ωB97M-V/SMD//B3LYP-D4 predicts that the intermediate in the aqueous oxidation of the Si-Si bond of Si(SiH3)2(OH)-SiH3 (a cluster model of silicon) by H2O2 with NH3 (3 further explicit waters, etchant at 1 mol/L, its parts already together, multistep oxidation; at this point: adduct) has a Si-Si Wiberg bond order (bond to the leaving group) of 0.92, an intrinsic atomic orbital charge on the central Si of 0.58 e and an intrinsic atomic orbital charge on the leaving Si of 0.32 e.
r²SCAN predicts that safflorite (CoAs2) [Pnnm] (r2SCAN structure, axes c < a < b) has a ballistic conductance per area (across the (111) plane) of 0.414 ×10¹⁵ S/m².
r²SCAN predicts that interstitial H in a stack of amorphous HfO2 between TaN(001) electrodes (2.1 Å from the electrode's outer plane at interface 1, 8.0×10¹³ per cm²) (remark: one site in one model; not checked against measurements) has a formation energy at the electrode's Fermi level (against H2 molecules) of -0.60 eV.
HSE06 on r2SCAN geometries (VASP) predicts that Si on C's site at the quadruple Shockley stacking fault (4,4) on (0001) in SiC [P63mc] (4H polytype, Zhdanov numbers counted towards the Si face, charge 0, relative to its cubic site in the bulk) (remark: not checked against measurements) has a site energy (0.9 Å from the fault's middle towards the cation face, in hexagonal stacking) of 0.031 eV and a site energy (1.6 Å from the fault's middle towards the anion face, in cubic stacking) of 0.008 eV.
r2SCAN+rVV10 predicts that the etch step *RuO3 + *Cl → RuO3Cl(g) (the Ru is an adatom, and takes Cl from the terrace) on Ru(0001) with 1.0 Cl/nm² on the terrace (1.01 nm² cell) (remark: a structure isn't fully relaxed) has a Bader charge of the reacting Cl atom at the transition state of -0.50 e.
HSE gives VIr3 [Pm-3m] (r2SCAN structure) a ballistic conductance per area (across the (001) plane) of 0.668 ×10¹⁵ S/m², a ballistic conductance per area (across the (110) plane) of 0.651 ×10¹⁵ S/m² and a ballistic conductance per area (across the (111) plane) of 0.668 ×10¹⁵ S/m².
ωB97M-V/SMD//B3LYP-D4 with no outer waters predicts that Ni(H3SiO4)(H2O)5⁺ (aq) (octahedral, triplet, ligand bound by 1 O, protonated at O ×3; ligand, in any protonation state: silicate) has a Wiberg bond order from Ni to the ligand's O of 0.23, a lowest Wiberg bond order from Ni to water of 0.15 and a highest Wiberg bond order from Ni to water of 0.16.
rev-vdW-DF2//r2SCAN+rVV10 predicts that the reaction SiMe3Cl → SiMe3* + Cl* (SiMe3Cl = chlorotrimethylsilane) on clean Mo(110) surface (1.12 nm² cell) (remark: r2SCAN+rVV10 missed its lab check on barriers) has an activation barrier (from the adsorbed state) of 0.36 eV and a transition-state energy (relative to the separated reactants) of -0.33 eV.
r2SCAN+rVV10 predicts that Si on Mo's site in 3R-MoS2 [R3m] has a distance from the Si atom to its nearest neighbour, S (charge 0) of 2.21 Å and a displacement of the Si atom from the lattice site (charge 0) of 0.48 Å.
transition-state theory on r2SCAN+rVV10 gives HfCl4 adsorbed on a full inhibitor layer of HCOOH (bound by HCOOH + NH2* → CHO2* + NH3; 4.3 per nm²), less one molecule per cell, on amorphous Si3N4 with 4.3 NH2 and 4.3 NH per nm² (1.16 nm² cell) (remark: not checked against measurements; one patch of a glass that a learned potential made; the slab has a lower form; with estimated vibrations) a Arrhenius activation energy of molecular desorption (250 °C) of 1.61 eV, a log10 of the prefactor of molecular desorption in s⁻¹ (250 °C) of 17.9, a log10 of the rate constant of molecular desorption in s⁻¹ (150 °C) of -1.4, a log10 of the rate constant of molecular desorption in s⁻¹ (250 °C) of 2.3 and a log10 of the rate constant of molecular desorption in s⁻¹ (350 °C) of 4.8.
RPBE//rev-vdW-DF2 predicts that the reaction CHOH* → COH* + H* on Al/Sc-terminated Al3Sc(111) (remark: not checked against measurements) has a reaction energy (each species adsorbed separately) of 0.63 eV.
LAK on r2SCAN geometries predicts that an O atom (bonded to 2 In and 2 Zn; 2.74 Å from the defect) at an O vacancy holding two H (charge 0; as two H on metals; the missing O was bonded to 1 In and 2 Zn; nearest metals Zn at 2.2 Å, In at 2.2 Å, Zn at 2.4 Å, In at 2.9 Å and Zn at 3.2 Å) in amorphous multicomponent oxide with In, Ga and Zn cations in a mole ratio of 2:1:3 (remark: such values missed their lab check; a learned potential made the glass) has a quadrupole coupling C_Q of ¹⁷O of 2.99 MHz.
r2SCAN with semicore states gives a Zn atom (bonded to 3 O at 1.84 to 1.97 Å) in a-InGaZnO4 (cooling rate 270 K/ps) (defect-free, quenched sample 3) (remark: such values missed their lab check; a learned potential made the glass) a quadrupole coupling C_Q of ⁶⁷Zn of 48.9 MHz.
HISS predicts that oxygen vacancy with incorporated nitrogen near the interface between amorphous SiO2 and the amorphous InGaZnO4 beneath it (3.3 Å into the amorphous InGaZnO4 from interface 1) (remark: one site in one model; includes a wider rearrangement of the stack; its depth differs with its charge; not checked against measurements) has a binding energy (positive if bound) relative to a free N atom (charge +1 before and after) of 3.46 eV.
r2SCAN + Boltzmann transport with a constant mean free path gives Cu2As [P4/nmm] (r2SCAN structure) (remark: this method missed its lab check) an ordinary weak-field Hall coefficient at 295 K (negative if electron-like) (field along a) of 0.264 ×10⁻¹⁰ m³/C, an ordinary weak-field Hall coefficient at 295 K (negative if electron-like) (field along c) of 1.67 ×10⁻¹⁰ m³/C and an ordinary weak-field Hall coefficient at 295 K (negative if electron-like) (averaged over directions) of 0.733 ×10⁻¹⁰ m³/C.
r2SCAN+rVV10 gives the etch step *HfF4 + HCl(g) → *HfF4-Cl + H (on 1 O) (HCl splitting its H-Cl bond) on amorphous HfO2 with 6.7×10¹⁴ F atoms/cm² (at a site where one Hf atom starts bonded to O at 1.96, O at 2.03, O at 2.03, F at 2.16, F at 2.18, F at 2.25, F at 2.43 Å, 1.19 nm² cell) (remark: not checked against measurements; one patch of a glass that a learned potential made; one site of one small amorphous model; the surface is metastable, as it has a lower form) an adsorption energy before reaction (negative if bound) of -0.71 eV.
rev-vdW-DF2 gives SF6 on the bare tungsten (110) surface (coverage 0.88 per nm², reacted: split into SF (on W) and 5 × F (on W), 5 S-F bonds opened) (remark: the same calculation in r2SCAN+rVV10 missed its lab check; other products may be lower) a reactive adsorption energy from the gas (negative if exothermic) of -11.63 eV.
r2SCAN on r2SCAN+rVV10 geometries predicts that Ta-substituted 2H-WS2 (P63/mmc, 4.17% of W replaced, N_Ta = 7.7×10²⁰ cm⁻³) (bulk layered crystal, periodic array of neutral dopants, at the undoped r2SCAN+rVV10 lattice, no spin-orbit coupling) (remark: not checked against measurements) has a band velocity relative to the undoped band's (corrected for the array's band folding, at the Fermi surface) of 0.98, a spectral weight kept by the unfolded band (at the Fermi surface) of 88 %, a share of the band on Ta (at the Fermi surface) of 5.9 % and a share of the band on the replaced atom before doping (at the Fermi surface) of 2.8 %.
PBE0-D3(BJ)//ωB97X-D3(BJ) predicts that the gas-phase dissociative electron attachment e⁻ + BH2(NEtMe) → BH(NEtMe) + H⁻ (remark: not checked against measurements) has a thermochemical threshold energy at 0 K of 3.75 eV.
r2SCAN-D4//ωB97X-D3(BJ) predicts that the gas-phase dissociative ionization e⁻ + SnEt3 → SnEt2 + C2H5⁺ + 2 e⁻ (remark: not checked against measurements) has a thermochemical threshold energy at 0 K of 9.74 eV.
PBE0-D3(BJ)/SMD//B3LYP-D4 with no outer waters predicts that the stepwise complex formation equilibrium [GaF3(H2O)3] + F⁻ ⇌ [GaF4(H2O)2]⁻ + H2O in aqueous medium (remark: the same calculation in ωB97M-V/SMD missed its lab check; the method's mean absolute error on like measurements is 8.8 log units) has a log10 of the binding constant at 25 °C of 14.5.
HSE06 on r2SCAN geometries gives an O atom (bonded to 1 Ga and 2 Zn; 3.29 Å from the defect) at interstitial H (charge +1; as a hydroxyl; nearest metals Zn at 2.4 Å, Zn at 2.5 Å, In at 2.5 Å, Zn at 2.5 Å and Ga at 2.6 Å) in amorphous In-Ga-Zn oxide (In:Ga:Zn = 5:1:6) (remark: such values missed their lab check; a learned potential made the glass) a quadrupole coupling C_Q of ¹⁷O of 3.86 MHz.
HSE06 (relaxed in HSE06) predicts that interstitial H in amorphous Ga2O3 (31 sampled sites that can trap electrons, Fermi level at the conduction band minimum) (remark: a learned potential made the glass) has a share of sites whose stable charge is -1 of 52 % and a share of sites whose stable charge is +1 of 48 %.
PBE0-D3(BJ)//ωB97X-D3(BJ) predicts that gaseous GaCpMe (name: (cyclopentadienyl)(methyl)gallium) (remark: not checked against measurements) has a vertical ionization energy of 6.83 eV, an adiabatic ionization energy of 5.36 eV, a vertical electron affinity of 0.72 eV, an adiabatic electron affinity (the anion is rearranged) of 1.55 eV and an anion vertical detachment energy (the anion is rearranged) of 2.22 eV.